{"formula": "SiGe", "sg": "P3m1", "case": "at 4.5 GPa", "xc": "HSE", "ΔV/V0 [%]": -4.641}
{"formula": "AlN", "sg": "R3m", "case": "at 7.5 GPa", "xc": "r²SCAN", "ΔV/V0 [%]": -3.255}